First-principles data

Within r2SCAN, an unsaturated bond on a Ga atom bonded to three N atoms, close to the interface of SiO2 on GaN(1-100) (0.7 Å into the GaN from interface 1, total charge 0, reaction: Ga• + H2 → Ga-H + H) (remark: one path at one site in one model; a doubtful saddle; no saddle lies above both ends; not checked against measurements) is found to have an energy of the transition state relative to the neutral dangling bond alone and H2 in the gas of 1.34 eV.
a Ge dangling-bond defect (three Si nearest neighbors) near the interface of SiO2 with (001)-oriented relaxed Si0.75Ge0.25 (0.5 Å into the Si0.75Ge0.25 from interface 2, total charge 0, reaction: Ge• + H2 → Ge-H + H) was studied in r2SCAN (remark: one path at one site in one model; a doubtful saddle; no saddle lies above both ends; the same calculation in HSE06 missed its lab check), where its energy of the transition state relative to the neutral dangling bond alone and H2 in the gas equals 1.42 eV.
an N-Ga3 dangling bond near the polar Al0.25Ga0.75N/SiO2 interfaces (0.9 Å into the Al0.25Ga0.75N from interface 2, the N face, (000-1), of Al0.25Ga0.75N against SiO2, total charge 0, reaction: N• + H2 → N-H + H) was studied in HSE06 (remark: one path at one site in one model; a route with other bond changes is lower; a higher saddle may be missing; not checked against measurements), where its energy of the transition state relative to the neutral dangling bond alone and H2 in the gas equals 1.11 eV.
a Si dangling bond (backed by three Si) near the interface of SiO2 on Si(001) (0.7 Å into the Si from interface 2, total charge 0, reaction: Si• + H2 → Si-H + H) was studied in HISS (remark: one path at one site in one model; the released atom ends up bonded, not free; an end point may not be fully relaxed; more than one step, with one saddle converged; the same calculation in HSE06 missed its lab check), where its energy of the transition state relative to the neutral dangling bond alone and H2 in the gas equals 1.17 eV.
Within HSE06, a Si dangling bond (backed by three Si, a centre of the Pb family) near the interface of Si4O5N2 on Si(001) (0.9 Å into the Si from interface 1, total charge 0, reaction: Si• + H2 → Si-H + H) (remark: one path at one site in one model; the released atom ends up bonded, not free; this method missed its lab check) is found to have an energy of the transition state relative to the neutral dangling bond alone and H2 in the gas of 0.97 eV, an energy of the final state relative to the neutral dangling bond alone and H2 in the gas of 0.62 eV and a reaction energy from separated reactants to separated products of 1.34 eV.
a Ge dangling bond with two Ge and one Si back-bond near the SiO2/Si0.25Ge0.75(001) interface, the Si0.25Ge0.75 relaxed (0.5 Å into the Si0.25Ge0.75 from interface 2, total charge 0, reaction: Ge• + H2 → Ge-H + H) was studied in HISS (remark: one path at one site in one model; the released atom ends up bonded, not free; the same calculation in HSE06 missed its lab check), where its energy of the transition state relative to the neutral dangling bond alone and H2 in the gas equals 1.18 eV, its energy of the final state relative to the neutral dangling bond alone and H2 in the gas equals -0.07 eV and its reaction energy from separated reactants to separated products equals 1.17 eV.
an As dangling bond (backed by one As, one Ga and one In) near the interface of Al2O3 on As-terminated In0.5Ga0.5As(001) (1.4 Å into the In0.5Ga0.5As from interface 2, the lower As-terminated (001) face of In0.5Ga0.5As against Al2O3, total charge 0, reaction: As• + H2 → As-H + H) was studied in r2SCAN (remark: one path at one site in one model; a route with other bond changes is lower; the released atom ends up bonded, not free; a doubtful saddle; no saddle lies above both ends; not checked against measurements), where its energy of the transition state relative to the neutral dangling bond alone and H2 in the gas equals 0.49 eV.
Within HISS, an N dangling bond (backed by two Si) near the interface of Si3N4 on Si(001) (3.5 Å into the amorphous Si3N4 from interface 2, total charge 0, reaction: N• + H2 → N-H + H) (remark: one path at one site in one model; the released atom ends up bonded, not free; not checked against measurements) is found to have an energy of the transition state relative to the neutral dangling bond alone and H2 in the gas of 0.78 eV and a reaction energy from separated reactants to separated products of -0.42 eV.
Within r2SCAN, a Si DB backed by three Si atoms near the Si(001)/HfSiO4 interface (0.5 Å into the Si from interface 2, the lower (001) face of Si against HfSiO4, total charge 0, reaction: Si• + H2 → Si-H + H) (remark: one path at one site in one model; the released atom ends up bonded, not free; an end point may not be fully relaxed; more than one step, with one saddle converged; the same calculation in HSE06 missed its lab check) is found to have an energy of the transition state relative to the neutral dangling bond alone and H2 in the gas of 1.11 eV.
Within HSE06, an N DB with two Si back bonds and one Ga back bond near the Si3N4/GaN interfaces on the polar faces (1.1 Å into the amorphous Si3N4 from interface 1, the Ga face, (0001), of GaN against Si3N4, total charge 0, reaction: N• + H2 → N-H + H) (remark: one path at one site in one model; the released atom ends up bonded, not free; an end point may not be fully relaxed; more than one step, with one saddle converged; not checked against measurements) is found to have an energy of the transition state relative to the neutral dangling bond alone and H2 in the gas of 2.04 eV.